Relaxed structures from a DFT study of a regular Hf-O bond near the interface of HfO2 on Si(001)

They can include metastable forms and reference structures, such as a clean host or a free molecule. Learned potentials proposed many of the starting structures, and made any amorphous part.

A reaction's end (FH5Hf39O90Si104), relaxed in r2SCAN:
239
Lattice="10.8885 0 0 0 10.8885 0 -0.3885 -0.5417 31.6355" pbc="T T T"
O 1.351 9.358 0.158
O 1.205 4.155 0.262
Si 7.651 8.383 0.379
Si 0.169 10.475 0.4
Si 5.374 10.712 0.433
Si 2.414 3.075 0.529
Si 10.876 5.189 0.645
Si 7.456 3.18 0.724
Si 5.835 4.973 0.714
Si 2.407 8.22 0.683
Si 1.245 1.315 1.668
Si 9.338 9.474 1.694
Si 6.551 1.339 1.84
Si 9.314 4.024 1.919
Si 3.985 4.103 1.919
Si 6.707 6.793 1.887
Si 3.942 9.498 1.878
Si 1.15 6.748 1.961
Si 8.029 -0.018 3.108
Si 10.739 2.603 3.14
Si 2.563 0.017 3.168
Si 5.298 8.123 3.226
Si 10.642 8.151 3.199
Si 5.231 2.659 3.278
Si 2.598 5.443 3.264
Si 8.063 5.471 3.288
Si 9.371 1.303 4.539
Si 1.205 4.016 4.526
Si 1.171 9.524 4.515
Si 6.681 9.516 4.524
Si 3.888 1.316 4.621
Si 6.641 4.064 4.569
Si 3.925 6.804 4.619
Si 9.396 6.803 4.65
Si 5.306 -0.04 5.915
Si 10.716 -0.036 5.922
Si 2.542 2.696 5.949
Si 8.02 2.69 5.902
Si 5.284 5.417 5.95
Si 10.773 5.4 5.925
Si 2.534 8.171 5.916
Si 8.003 8.17 5.942
Si 1.181 1.332 7.287
Si 6.657 1.332 7.285
Si 3.917 4.055 7.312
Si 9.383 4.053 7.265
Si 1.218 6.776 7.304
Si 6.648 6.798 7.286
Si 3.925 9.503 7.27
Si 9.368 9.505 7.314
Si 2.568 -0.021 8.619
Si 10.73 2.705 8.643
Si 8.029 5.431 8.611
Si 5.271 8.139 8.64
Si 8.007 -0.022 8.673
Si 5.294 2.689 8.658
Si 2.573 5.422 8.684
Si 10.728 8.132 8.663
Si 3.904 1.325 10.009
Si 9.383 1.356 10.01
Si 1.194 4.049 10.034
Si 6.677 4.087 9.976
Si 3.953 6.78 10.035
Si 9.367 6.76 10.023
Si 1.232 9.503 9.99
Si 6.616 9.495 10.017
Si -0.111 -0.001 11.338
Si 8.043 2.757 11.342
Si 5.246 -0.033 11.381
Si 2.562 2.683 11.394
Si 5.323 5.405 11.379
Si 10.734 5.414 11.405
Si 7.957 8.095 11.361
Si 2.583 8.15 11.368
Si 6.608 1.434 12.619
Si 9.37 9.501 12.583
Si 3.954 4.042 12.727
Si 1.257 6.77 12.726
Si 1.215 1.331 12.795
Si 9.381 4.067 12.802
Si 6.637 6.737 12.813
Si 3.904 9.483 12.792
Si 8.009 0.054 13.811
Si 10.707 8.157 13.95
Si 5.305 2.708 14.12
Si 2.656 5.412 14.105
Si 2.564 -0.031 14.187
Si -0.1 2.737 14.174
Si 8.008 5.381 14.213
Si 5.231 8.083 14.162
Si 6.708 9.598 15.155
Si 9.264 1.335 15.301
Si 9.498 6.771 15.407
Si 1.142 9.417 15.422
Si 4.009 1.303 15.533
Si 1.34 4.087 15.544
Si 6.599 4.041 15.619
Si 3.909 6.725 15.659
Si 8.156 8.359 16.428
Si 10.368 -0.263 16.555
Si 0.338 5.854 16.743
Si 1.984 7.635 16.701
Si 5.597 0.01 16.75
Si 7.716 2.324 16.785
Si 2.947 2.908 16.893
Si 5.119 5.202 17.126
O 9.218 9.505 17.195
O 6.677 1.134 17.32
O 7.031 7.693 17.35
O 4.04 3.977 17.629
O 10.628 0.45 18.021
H 8.427 2.865 17.969
H 2.214 8.194 18.045
O 5.052 9.952 17.994
O 2.428 2.137 18.242
O -0.135 5.313 18.188
O 5.729 5.816 18.517
Hf 5.991 8.056 19.028
Hf 9.272 10.255 19.288
F 2.31 6.16 19.365
O 7.719 9.054 19.446
Hf 1.005 1.433 19.499
O 3.971 8.034 19.587
O 1.669 10.307 19.563
Hf 3.673 10.042 19.711
O 10.523 2.832 19.813
H 2.115 4.852 19.796
O 8.576 6.198 19.827
O 8.113 0.927 19.873
O 6.043 3.159 19.897
O 4.462 1.067 19.997
Hf 10.091 4.876 19.996
Hf 4.095 3.084 20.133
O 2.22 3.971 20.276
O 10.128 8.748 20.274
Hf 6.799 5.022 20.404
O 8.49 3.839 20.716
O 6.515 7.159 20.734
O 5.482 9.71 20.682
O 10.452 0.376 20.786
Hf 6.352 0.709 20.843
O 4.654 5.08 20.95
Hf 3.309 6.751 21.109
O 1.989 1.703 21.213
Hf 8.408 7.856 21.151
Hf 9.195 2.04 21.378
O 0.453 5.285 21.498
Hf 0.854 9.619 21.477
O 1.5 7.706 21.643
O 2.973 10.041 21.655
O 7.566 10.002 21.92
O 7.293 1.942 22.184
O 3.974 2.891 22.181
Hf 1.648 3.705 22.314
O 6.804 4.994 22.449
O 9.139 6.3 22.377
O 4.429 7.691 22.363
O -0.228 2.823 22.592
O 5.238 0.469 22.705
Hf 3.192 0.838 22.771
O 2.957 5.427 22.841
O 10.114 8.717 22.799
Hf 5.683 9.121 22.809
Hf 0.154 6.755 22.978
Hf 4.947 4.555 23.174
O 7.425 7.981 23.21
O 1.049 -0.297 23.314
O 9.219 0.775 23.408
O 2.042 2.231 23.748
Hf 8.612 9.768 23.725
Hf 7.805 6.011 23.991
Hf 0.193 1.446 24.116
Hf 6.751 1.496 24.1
O 0.829 5.018 24.05
O 5.89 3.237 24.338
O 1.599 7.723 24.354
O 3.29 -0.276 24.531
O 5.7 5.989 24.501
O 6.676 10.36 24.484
O 9.907 6.652 24.818
O 4.962 8.592 24.782
Hf 2.573 5.986 24.921
O 3.626 4.252 25.035
O 8.502 4.42 25.195
Hf 1.649 9.561 25.289
O 0.211 2.845 25.548
O 5.117 1.341 25.625
O 8.89 9.63 25.702
O 0.718 0.386 25.824
O 7.972 1.534 25.765
Hf 10.48 4.796 25.752
O 7.629 7.06 25.806
Hf 4.773 10.276 25.933
Hf 5.652 7.237 26.101
Hf 4.356 3.018 26.371
O 1.379 5.652 26.524
O 3.629 6.815 26.463
Hf 9.392 7.768 26.56
O 0.345 8.675 26.751
O 3.049 9.464 26.819
Hf 7.779 3.295 26.861
O 5.917 4.198 26.869
O 6.229 9.195 27.063
Hf 7.994 -0.129 27.306
O 2.493 2.707 27.329
Hf 0.463 1.824 27.374
O 9.754 3.388 27.361
O 9.861 5.989 27.496
O 9.803 0.496 27.873
O 4.479 0.314 27.959
O 7.086 1.705 28.022
Hf 2.3 6.675 28.092
O 6.105 6.733 28.111
O 8.878 8.895 28.206
O 1.42 0.217 28.561
O 7.797 4.33 28.743
O 3.651 5.302 28.667
Hf -0.082 9.716 28.692
O 4.719 2.959 28.75
Hf 3.114 9.921 28.838
Hf 5.828 4.89 28.876
Hf 10.077 4.633 29.018
O 1.633 8.456 29.014
O 0.519 2.98 29.095
Hf 2.495 3.627 29.146
O 6.931 -0.432 29.191
O 1.177 5.375 29.162
Hf 6.374 8.485 29.18
Hf 5.622 1.173 29.283
O 4.393 8.456 29.267
O 7.503 7.361 30.487
O 10.203 10.223 30.519
O 4.431 -0.022 30.663
O 2.782 2.433 30.727
O 5.349 4.867 30.793
H 7.274 2.297 30.88
O 9.77 5.118 30.914
H 2.668 6.998 31.163
O 6.104 9.025 31.58

A reaction's end (FH5Hf39O90Si104), relaxed in r2SCAN:
239
Lattice="10.8885 0 0 0 10.8885 0 -0.3885 -0.5417 31.6355" pbc="T T T"
O 1.324 9.344 0.16
O 1.194 4.145 0.27
Si 7.643 8.375 0.378
Si 0.158 10.477 0.404
Si 5.365 10.707 0.422
Si 2.408 3.069 0.532
Si 7.447 3.175 0.725
Si 5.826 4.967 0.725
Si 10.872 5.185 0.653
Si 2.391 8.213 0.676
Si 1.238 1.31 1.669
Si 9.326 9.47 1.689
Si 6.54 1.332 1.831
Si 9.305 4.018 1.915
Si 3.974 4.097 1.922
Si 6.699 6.789 1.888
Si 3.93 9.494 1.864
Si 1.144 6.742 1.962
Si 8.014 -0.025 3.099
Si 10.728 2.596 3.132
Si 2.554 0.009 3.16
Si 5.283 8.119 3.214
Si 10.629 8.145 3.191
Si 5.22 2.65 3.271
Si 2.587 5.436 3.262
Si 8.054 5.465 3.283
Si 9.356 1.297 4.526
Si 1.19 4.009 4.516
Si 1.159 9.518 4.503
Si 6.665 9.51 4.513
Si 3.876 1.307 4.612
Si 6.63 4.057 4.556
Si 3.913 6.8 4.606
Si 9.384 6.797 4.642
Si 5.291 -0.049 5.904
Si 10.7 -0.043 5.904
Si 2.525 2.687 5.934
Si 8.006 2.683 5.887
Si 5.269 5.41 5.93
Si 10.759 5.392 5.913
Si 2.52 8.163 5.901
Si 7.987 8.162 5.928
Si 9.367 4.045 7.249
Si 1.161 1.324 7.269
Si 6.641 1.327 7.267
Si 3.902 4.049 7.286
Si 1.205 6.769 7.285
Si 6.629 6.789 7.268
Si 3.908 9.494 7.254
Si 9.352 9.499 7.293
Si 2.547 -0.03 8.597
Si 7.991 -0.028 8.65
Si 5.275 2.684 8.631
Si 10.709 2.694 8.626
Si 8.007 5.42 8.588
Si 5.253 8.129 8.621
Si 10.711 8.126 8.636
Si 2.561 5.413 8.658
Si 3.885 1.32 9.975
Si 9.36 1.346 9.995
Si 1.182 4.04 10.002
Si 6.655 4.075 9.954
Si 3.933 6.769 10.013
Si 9.346 6.754 9.986
Si 1.208 9.498 9.966
Si 6.601 9.49 9.989
Si -0.135 -0.012 11.32
Si 5.226 -0.034 11.342
Si 8.011 2.742 11.325
Si 2.556 8.14 11.336
Si 7.949 8.094 11.326
Si 2.54 2.668 11.362
Si 5.305 5.395 11.355
Si 10.712 5.406 11.354
Si 6.579 1.414 12.61
Si 9.348 9.493 12.573
Si 3.93 4.025 12.69
Si 1.209 6.767 12.681
Si 3.882 9.486 12.737
Si 1.192 1.322 12.768
Si 9.373 4.057 12.75
Si 6.633 6.737 12.768
Si 7.982 0.035 13.809
Si 10.681 8.146 13.945
Si 2.594 5.392 14.028
Si 2.538 -0.054 14.146
Si -0.135 2.727 14.14
Si 5.261 2.687 14.103
Si 5.229 8.105 14.088
Si 8.034 5.395 14.152
Si 6.687 9.581 15.166
Si 9.247 1.319 15.289
Si 9.482 6.769 15.42
Si 1.122 9.412 15.408
Si 3.943 1.27 15.517
Si 6.653 4.028 15.515
Si 1.29 4.083 15.5
Si 3.868 6.745 15.496
Si 8.125 8.339 16.461
Si 10.348 -0.276 16.554
Si 5.557 0.018 16.73
Si 0.357 5.864 16.734
Si 2.002 7.626 16.653
Si 7.697 2.32 16.763
Si 2.888 2.91 16.84
Si 5.084 5.196 16.825
O 9.199 9.498 17.202
O 6.631 1.156 17.289
O 4.084 3.956 17.297
O 7.014 7.649 17.395
O 10.631 0.444 18.012
H 8.38 2.876 17.958
H 2.275 8.121 18.017
O 5.025 9.964 17.975
O -0.012 5.397 18.234
O 2.401 2.339 18.301
O 5.449 5.841 18.361
H 4.461 5.866 18.725
F 3.139 5.909 18.999
Hf 5.986 8.15 19.065
Hf 9.286 10.261 19.314
O 7.753 9.043 19.436
Hf 1.036 1.418 19.493
O 3.965 8.058 19.628
O 1.668 10.301 19.558
Hf 3.67 10.051 19.73
O 10.584 2.822 19.816
O 8.12 0.914 19.902
O 8.606 6.12 19.869
O 4.393 1.088 20.002
Hf 10.154 4.84 19.995
O 6.018 3.059 20.051
Hf 3.973 3.138 20.314
O 10.128 8.744 20.306
Hf 6.882 4.928 20.551
O 5.533 9.761 20.622
O 2.425 4.378 20.669
O 6.539 7.105 20.668
O 10.508 0.374 20.799
Hf 6.299 0.854 20.828
O 8.555 3.778 20.753
Hf 3.275 6.562 21.037
O 2.104 1.866 21.137
O 4.813 5.047 21.054
Hf 8.398 7.855 21.163
Hf 9.232 1.989 21.431
Hf 0.873 9.58 21.497
O 0.342 5.288 21.586
O 1.512 7.643 21.574
O 2.972 10.053 21.664
O 7.6 9.942 21.915
O 7.325 1.942 22.234
O 4.437 7.633 22.247
O 4.096 2.852 22.323
Hf 1.647 3.796 22.412
O 9.124 6.36 22.435
O 6.899 4.934 22.544
O -0.214 2.814 22.614
O 5.254 0.444 22.691
Hf 3.212 0.85 22.782
O 10.16 8.737 22.843
Hf 5.649 9.071 22.756
O 3.042 5.472 22.948
Hf 0.153 6.781 23.01
O 7.392 7.968 23.223
O 1.078 -0.273 23.301
Hf 4.993 4.559 23.261
O 9.258 0.744 23.399
Hf 8.594 9.759 23.728
O 2.056 2.222 23.752
Hf 7.849 6.035 24.049
Hf 0.211 1.45 24.133
Hf 6.745 1.5 24.129
O 0.867 5.057 24.093
O 1.625 7.749 24.351
O 3.305 -0.278 24.521
O 5.964 3.271 24.465
O 5.742 6.007 24.54
O 6.682 10.371 24.514
O 4.962 8.583 24.757
O 9.935 6.667 24.855
Hf 2.616 6.032 24.963
O 3.652 4.271 25.094
O 8.55 4.442 25.235
Hf 1.665 9.58 25.294
O 5.094 1.343 25.6
O 0.246 2.865 25.561
O 8.9 9.633 25.718
O 0.739 0.4 25.839
O 8.006 1.542 25.762
Hf 10.521 4.814 25.794
O 7.659 7.087 25.847
Hf 4.796 10.276 25.91
Hf 5.679 7.264 26.123
Hf 4.392 3.024 26.404
O 3.665 6.847 26.506
O 1.41 5.69 26.564
Hf 9.424 7.789 26.591
O 0.366 8.703 26.765
O 3.065 9.483 26.814
Hf 7.8 3.306 26.858
O 5.943 4.216 26.914
O 6.23 9.195 27.069
Hf 8.02 -0.123 27.308
Hf 0.487 1.843 27.386
O 2.516 2.718 27.35
O 9.777 3.395 27.378
O 9.89 6.002 27.528
O 9.822 0.513 27.88
O 4.504 0.329 27.95
O 7.092 1.708 28.007
Hf 2.339 6.692 28.14
O 6.131 6.742 28.127
O 8.903 8.914 28.228
O 1.442 0.237 28.574
O 3.682 5.308 28.692
Hf -0.062 9.738 28.707
O 4.741 2.965 28.773
O 7.829 4.329 28.762
Hf 3.132 9.942 28.828
Hf 5.864 4.902 28.898
Hf 10.096 4.64 29.037
O 1.646 8.481 29.031
O 0.541 2.993 29.109
O 6.946 -0.43 29.195
Hf 2.52 3.639 29.163
O 1.205 5.386 29.196
Hf 6.369 8.493 29.19
Hf 5.643 1.178 29.281
O 4.385 8.446 29.257
O 7.496 7.352 30.488
O 10.204 10.251 30.528
O 4.431 -0.029 30.648
O 2.788 2.43 30.739
O 5.349 4.869 30.809
H 7.267 2.299 30.879
O 9.769 5.131 30.928
H 2.652 6.992 31.156
O 6.096 9.017 31.574

A reaction's end (FH5Hf39O90Si104), relaxed in r2SCAN:
239
Lattice="10.8885 0 0 0 10.8885 0 -0.3885 -0.5417 31.6355" pbc="T T T"
O 1.33 9.363 0.152
O 1.194 4.161 0.27
Si 7.644 8.391 0.388
Si 0.16 10.493 0.397
Si 5.363 10.717 0.423
Si 2.406 3.085 0.543
Si 10.871 5.203 0.646
Si 7.445 3.193 0.728
Si 5.828 4.986 0.724
Si 2.392 8.231 0.678
Si 1.232 1.328 1.672
Si 9.327 9.494 1.691
Si 6.534 1.351 1.832
Si 9.302 4.041 1.916
Si 3.972 4.123 1.924
Si 6.694 6.808 1.894
Si 3.926 9.514 1.869
Si 1.139 6.763 1.961
Si 8.013 0 3.101
Si 10.724 2.62 3.136
Si 2.55 0.031 3.164
Si 5.281 8.143 3.219
Si 10.628 8.169 3.194
Si 5.218 2.674 3.273
Si 2.586 5.462 3.265
Si 8.051 5.486 3.287
Si 9.351 1.325 4.532
Si 1.188 4.035 4.519
Si 1.154 9.544 4.51
Si 6.663 9.537 4.516
Si 3.871 1.333 4.613
Si 6.624 4.083 4.564
Si 3.909 6.83 4.613
Si 9.38 6.823 4.644
Si 5.287 -0.02 5.905
Si 10.696 -0.014 5.912
Si 2.523 2.713 5.936
Si 8.001 2.712 5.896
Si 5.265 5.442 5.939
Si 10.756 5.42 5.916
Si 2.515 8.193 5.909
Si 7.983 8.19 5.931
Si 1.157 1.358 7.276
Si 6.631 1.357 7.272
Si 3.893 4.081 7.291
Si 9.363 4.077 7.256
Si 1.198 6.799 7.291
Si 6.63 6.821 7.278
Si 3.905 9.528 7.26
Si 9.344 9.529 7.299
Si 2.547 0.008 8.604
Si 5.275 2.728 8.636
Si 10.702 2.727 8.635
Si 8.015 5.46 8.602
Si 5.246 8.161 8.628
Si 10.705 8.157 8.643
Si 7.98 0.001 8.654
Si 2.542 5.435 8.666
Si 3.873 1.379 9.977
Si 9.35 1.375 9.996
Si 1.152 4.081 10.028
Si 6.666 4.112 9.962
Si 3.928 6.784 10.006
Si 9.353 6.792 10.015
Si 1.204 9.53 9.964
Si 6.588 9.525 10
Si 5.22 0.032 11.334
Si 10.744 0.018 11.316
Si 8.026 2.784 11.339
Si 7.94 8.13 11.34
Si 2.544 8.15 11.316
Si 2.52 2.718 11.377
Si 5.308 5.424 11.357
Si 10.698 5.443 11.419
Si 6.583 1.472 12.613
Si 9.345 9.529 12.58
Si 3.925 4.071 12.697
Si 1.235 6.802 12.727
Si 3.855 9.532 12.672
Si 1.151 1.372 12.768
Si 9.342 4.092 12.829
Si 6.626 6.768 12.78
Si 8.013 0.118 13.805
Si 5.244 8.221 14.019
Si 10.65 8.155 13.958
Si 2.469 -0.073 14.078
Si 5.232 2.712 14.106
Si 2.695 5.486 14.086
Si -0.101 2.79 14.211
Si 7.929 5.39 14.241
Si 6.747 9.615 15.122
Si 9.211 1.402 15.341
Si 3.963 1.151 15.389
Si 9.482 6.731 15.431
Si 1.05 9.47 15.413
Si 1.455 4.111 15.536
Si 3.96 6.959 15.517
Si 6.431 4.084 15.655
Si 8.121 8.326 16.424
Si 10.265 -0.251 16.582
Si 1.99 7.702 16.612
Si 5.539 -0.061 16.704
Si 0.413 5.867 16.726
Si 7.582 2.362 16.792
Si 2.862 2.598 16.815
Si 5.073 5.554 17.105
O 9.142 9.482 17.199
O 6.471 1.203 17.309
O 6.943 7.707 17.316
F 3.542 5.23 17.631
O 1.843 1.903 17.835
H 4.916 2.379 17.836
O 4.138 2.956 17.942
H 8.264 2.871 18.008
H 2.234 8.128 18.009
O 4.981 9.9 17.952
O 10.499 0.376 18.081
O 0.034 5.438 18.238
O 5.799 5.825 18.553
Hf 5.985 8 19.076
Hf 9.221 10.199 19.346
O 7.729 8.941 19.434
Hf 0.947 1.343 19.48
O 3.91 7.878 19.598
O 1.658 10.244 19.582
Hf 3.671 9.986 19.71
O 10.575 2.833 19.81
O 8.084 0.885 19.888
O 8.598 6.143 19.861
O 4.361 1.032 19.983
Hf 10.14 4.85 19.964
O 6.042 3.005 20.063
Hf 4.029 3.166 20.284
O 10.131 8.709 20.325
O 2.527 4.535 20.487
Hf 6.865 4.951 20.474
O 5.495 9.685 20.62
O 8.532 3.782 20.695
O 10.47 0.349 20.822
Hf 6.273 0.831 20.813
O 6.534 7.119 20.794
O 2.142 1.993 21.006
O 4.849 5.039 21.084
Hf 3.345 6.59 21.141
Hf 8.409 7.824 21.198
Hf 9.211 2.005 21.401
O 0.37 5.266 21.539
Hf 0.87 9.548 21.496
O 1.54 7.62 21.6
O 2.965 10.049 21.649
O 7.626 9.899 21.897
O 7.316 1.919 22.207
O 4.126 2.826 22.309
Hf 1.669 3.793 22.273
O 4.42 7.639 22.347
O 9.158 6.322 22.436
O 6.927 4.926 22.523
O -0.211 2.811 22.568
O 5.267 0.407 22.674
Hf 3.229 0.839 22.755
Hf 5.71 9.069 22.768
O 3.056 5.396 22.941
O 10.188 8.715 22.866
Hf 0.177 6.748 23.017
O 1.084 -0.27 23.28
Hf 5.05 4.503 23.263
O 7.443 7.957 23.267
O 9.237 0.764 23.417
O 2.049 2.239 23.652
Hf 8.634 9.751 23.734
Hf 7.859 5.999 24.039
Hf 0.227 1.463 24.098
Hf 6.803 1.478 24.119
O 0.881 5.028 24.065
O 1.658 7.714 24.357
O 3.317 -0.261 24.504
O 6.063 3.259 24.459
O 5.745 5.992 24.531
O 6.703 10.345 24.473
O 4.987 8.583 24.762
O 9.958 6.649 24.855
Hf 2.642 5.976 24.954
O 3.695 4.221 25.109
O 8.577 4.416 25.223
Hf 1.677 9.565 25.279
O 0.283 2.851 25.548
O 5.133 1.336 25.583
O 8.9 9.609 25.718
O 0.75 0.391 25.808
O 8.027 1.505 25.777
Hf 10.543 4.793 25.779
O 7.673 7.037 25.862
Hf 4.81 10.271 25.9
Hf 5.695 7.252 26.115
Hf 4.404 2.983 26.438
O 3.68 6.825 26.494
O 1.437 5.647 26.553
Hf 9.434 7.763 26.586
O 0.378 8.694 26.747
Hf 7.811 3.288 26.844
O 3.08 9.481 26.795
O 5.953 4.193 26.917
O 6.25 9.194 27.062
Hf 8.034 -0.138 27.315
Hf 0.5 1.821 27.371
O 2.528 2.69 27.359
O 9.791 3.372 27.36
O 9.918 5.983 27.519
O 4.516 0.331 27.939
O 9.841 0.491 27.873
O 7.106 1.699 28.013
Hf 2.352 6.668 28.125
O 6.14 6.733 28.127
O 8.92 8.893 28.227
O 1.455 0.219 28.561
O 7.848 4.32 28.747
O 3.694 5.29 28.685
Hf -0.049 9.718 28.704
O 4.753 2.952 28.785
Hf 3.146 9.932 28.814
Hf 5.88 4.892 28.894
Hf 10.103 4.619 29.026
O 1.665 8.464 29.013
O 0.547 2.974 29.101
O 6.96 -0.441 29.198
Hf 2.521 3.626 29.168
O 1.218 5.369 29.189
Hf 6.383 8.483 29.189
Hf 5.657 1.166 29.284
O 4.401 8.444 29.251
O 7.504 7.361 30.501
O 10.21 10.258 30.517
O 4.433 -0.031 30.641
O 2.788 2.435 30.752
O 5.366 4.883 30.805
H 7.262 2.316 30.881
O 9.776 5.135 30.912
H 2.657 7.007 31.162
O 6.095 9.027 31.58

A reaction's end (FH5Hf39O90Si104), relaxed in HSE06:
239
Lattice="10.8885 0 0 0 10.8885 0 -0.3885 -0.5417 31.6355" pbc="T T T"
O 1.354 9.366 0.187
O 1.194 4.148 0.3
Si 7.647 8.397 0.4
Si 0.172 10.481 0.411
Si 5.382 10.725 0.457
Si 2.41 3.078 0.553
Si 5.838 4.976 0.737
Si 10.874 5.191 0.661
Si 2.406 8.23 0.715
Si 7.454 3.188 0.768
Si 1.242 1.319 1.689
Si 9.339 9.483 1.708
Si 6.551 1.345 1.873
Si 9.314 4.035 1.944
Si 3.984 4.106 1.937
Si 6.704 6.802 1.903
Si 3.943 9.512 1.899
Si 1.146 6.751 1.978
Si 8.031 -0.014 3.126
Si 2.56 0.024 3.186
Si 10.737 2.608 3.156
Si 5.294 8.129 3.24
Si 10.637 8.155 3.212
Si 5.226 2.664 3.297
Si 2.597 5.446 3.277
Si 8.058 5.481 3.303
Si 1.204 4.019 4.536
Si 1.168 9.526 4.525
Si 6.681 9.519 4.536
Si 3.884 1.321 4.638
Si 9.369 1.308 4.553
Si 6.638 4.07 4.579
Si 3.922 6.808 4.629
Si 9.392 6.809 4.663
Si 5.303 -0.038 5.921
Si 10.713 -0.035 5.929
Si 8.015 2.694 5.908
Si 10.77 5.402 5.93
Si 2.529 8.172 5.922
Si 2.537 2.7 5.959
Si 5.279 5.42 5.956
Si 7.999 8.173 5.952
Si 1.177 1.333 7.291
Si 6.653 1.334 7.288
Si 3.914 4.057 7.316
Si 9.38 4.054 7.266
Si 1.214 6.777 7.307
Si 6.644 6.798 7.29
Si 3.922 9.504 7.272
Si 9.365 9.507 7.319
Si 2.564 -0.022 8.617
Si 10.724 2.704 8.642
Si 8.025 5.431 8.609
Si 5.265 8.138 8.638
Si 8.002 -0.021 8.672
Si 5.289 2.688 8.657
Si 2.568 5.422 8.684
Si 10.723 8.131 8.662
Si 3.9 1.322 10.004
Si 9.378 1.355 10.007
Si 1.189 4.046 10.028
Si 6.673 4.085 9.971
Si 3.948 6.779 10.031
Si 9.363 6.757 10.018
Si 1.227 9.502 9.985
Si 6.611 9.494 10.011
Si -0.117 -0.004 11.328
Si 8.037 2.755 11.335
Si 7.951 8.091 11.348
Si 5.24 -0.038 11.373
Si 2.554 2.678 11.382
Si 5.317 5.402 11.368
Si 10.73 5.411 11.396
Si 2.577 8.149 11.359
Si 6.602 1.43 12.606
Si 9.362 9.497 12.566
Si 3.947 4.035 12.708
Si 1.252 6.766 12.713
Si 1.209 1.326 12.781
Si 9.378 4.062 12.79
Si 6.632 6.734 12.798
Si 3.898 9.479 12.781
Si 8.002 0.046 13.792
Si 10.699 8.151 13.93
Si 5.293 2.701 14.101
Si 2.652 5.406 14.083
Si 5.225 8.076 14.144
Si 2.555 -0.037 14.172
Si -0.104 2.73 14.157
Si 8.003 5.378 14.193
Si 6.699 9.592 15.137
Si 9.263 1.322 15.279
Si 9.489 6.77 15.385
Si 1.131 9.407 15.401
Si 3.998 1.299 15.515
Si 1.335 4.084 15.519
Si 6.592 4.035 15.587
Si 3.908 6.71 15.633
Si 8.149 8.357 16.411
Si 10.358 -0.278 16.542
Si 5.586 0.006 16.728
Si 7.707 2.315 16.745
Si 0.328 5.846 16.714
Si 1.98 7.619 16.665
Si 2.94 2.91 16.872
Si 5.123 5.19 17.103
O 9.207 9.498 17.184
O 6.667 1.132 17.281
O 7.026 7.698 17.336
O 4.042 3.97 17.593
H 8.41 2.854 17.933
O 10.622 0.43 18.008
H 2.219 8.17 18.01
O 5.046 9.957 17.976
O 2.403 2.157 18.218
O -0.152 5.311 18.157
O 5.74 5.788 18.494
Hf 5.998 8.053 19.019
Hf 9.267 10.248 19.285
F 2.287 6.188 19.385
O 7.726 9.034 19.446
Hf 1.005 1.419 19.48
O 3.984 8.038 19.579
O 1.676 10.306 19.555
Hf 3.684 10.046 19.707
O 10.531 2.825 19.807
H 2.122 4.885 19.808
O 8.584 6.185 19.846
O 8.111 0.912 19.881
O 4.445 1.072 19.988
O 6.033 3.112 19.978
Hf 10.098 4.865 19.973
Hf 4.07 3.083 20.16
O 2.221 4.005 20.284
O 10.121 8.753 20.286
Hf 6.8 5.006 20.412
O 8.497 3.828 20.694
O 6.516 7.142 20.714
O 5.493 9.734 20.669
O 10.461 0.376 20.769
Hf 6.338 0.753 20.845
O 4.657 5.081 20.949
Hf 3.32 6.766 21.113
O 2.009 1.728 21.183
Hf 8.399 7.848 21.151
Hf 9.205 2.034 21.37
O 0.429 5.284 21.5
Hf 0.854 9.616 21.472
O 1.502 7.708 21.649
O 2.97 10.047 21.643
O 7.56 10.002 21.928
O 7.316 1.936 22.206
O 3.96 2.905 22.193
Hf 1.639 3.719 22.313
O 9.134 6.316 22.397
O 4.439 7.709 22.357
O 6.806 4.989 22.455
O -0.226 2.82 22.586
O 5.23 0.488 22.698
Hf 3.177 0.839 22.764
O 2.961 5.444 22.839
O 10.125 8.725 22.81
Hf 5.687 9.143 22.807
Hf 0.149 6.761 22.98
Hf 4.944 4.566 23.177
O 7.421 7.983 23.206
O 1.07 -0.28 23.3
O 9.246 0.759 23.405
O 2.035 2.237 23.733
Hf 8.609 9.768 23.72
Hf 7.806 6.014 24
Hf 0.196 1.451 24.113
Hf 6.736 1.501 24.11
O 0.834 5.028 24.052
O 5.859 3.234 24.349
O 1.596 7.728 24.357
O 3.299 -0.278 24.526
O 5.71 5.989 24.506
O 6.669 10.366 24.473
O 9.91 6.647 24.826
O 4.974 8.591 24.787
Hf 2.57 5.996 24.922
O 3.624 4.268 25.027
O 8.506 4.421 25.21
Hf 1.656 9.569 25.284
O 0.214 2.845 25.55
O 5.117 1.337 25.639
O 8.875 9.623 25.703
O 0.729 0.393 25.815
O 7.961 1.534 25.766
Hf 10.484 4.797 25.759
O 7.634 7.06 25.809
Hf 4.778 10.271 25.933
Hf 5.66 7.237 26.108
Hf 4.364 3.029 26.352
O 1.385 5.658 26.526
O 3.632 6.814 26.466
Hf 9.401 7.771 26.559
O 0.341 8.695 26.744
O 3.053 9.47 26.812
Hf 7.792 3.29 26.879
O 5.925 4.181 26.887
O 6.227 9.183 27.067
Hf 8.009 -0.135 27.315
O 2.512 2.706 27.33
Hf 0.479 1.824 27.371
O 9.77 3.394 27.366
O 9.875 5.99 27.502
O 9.82 0.494 27.869
O 4.495 0.296 27.968
O 7.113 1.696 28.039
Hf 2.313 6.66 28.095
O 6.104 6.724 28.121
O 8.897 8.9 28.205
O 1.431 0.212 28.558
O 7.805 4.324 28.747
O 3.664 5.287 28.67
Hf -0.073 9.717 28.694
O 4.732 2.945 28.773
Hf 3.119 9.915 28.825
Hf 5.832 4.876 28.892
Hf 10.096 4.632 29.024
O 1.641 8.447 28.998
O 0.536 2.978 29.087
O 6.941 -0.446 29.187
Hf 2.511 3.615 29.154
O 1.196 5.362 29.167
Hf 6.369 8.479 29.185
Hf 5.638 1.159 29.285
O 4.394 8.46 29.28
O 7.492 7.378 30.51
O 10.225 10.223 30.527
O 4.46 -0.007 30.683
O 2.768 2.441 30.751
O 5.364 4.849 30.811
H 7.28 2.302 30.927
O 9.786 5.108 30.92
H 2.668 7.013 31.195
O 6.106 9.037 31.615
